Simulation summary

Within r²SCAN+rVV10, the reaction AlMe* → Al* + Me* (further dissociation; following AlMe3 → AlMe2* + Me* and then AlMe2* → AlMe* + Me*; the grafted Al is bonded to four Mo of the surface) on unpassivated Mo(110) surface (periodic surface cell, 1.12 nm²) is found to have a R(Al-C) in the transition-state geometry, bond broken of 2.14 Å and a minimum possible magnitude of the imaginary frequency at the saddle point of 72 1/cm.